First-principles data

With DFT (PBEsol), we obtain for V substituting for Mn in Ti2MnFePt2Ga2 (space group P-4m2) (1 in 4) a D(E) averaged from about 0.4 eV below to about 0.4 eV above E_F of 0.516 states/eV per atom, a spin polarization near the Fermi level of -4.12 %, a net spin magnetisation per cell of 6.353 μB and a maximum site-projected spin moment of 1.545 μB.

Calculations on the point defect V_Te× in LaCsTe₂ (space group P6₃/mmc, #194) (supercell size: 32 atoms, reference: pure elements) with SevenNet-0 (machine-learned potential) yield an energy of formation of 2.28 eV.

Calculations on the point defect Si_Ge in GaBaGe (space group P6₃/mmc, #194) (dopant: Si, 6.25%) with r2SCAN meta-GGA yield an a-axis length of 4.334 Å, a c-axis lattice parameter of 20.53 Å, an average distance from the impurity site to the 3 nearest atoms of 2.483 Å and a relative change in volume per atom of -0.204 %.

Calculations on the point defect V_Al× (site 3 of 3) in Al₃Ga₃P₄Sb₂ (space group Cm, #8) (36-atom supercell) with DFT-LDA yield a calculated energy separation between the highest filled and lowest empty states of 0.000 eV.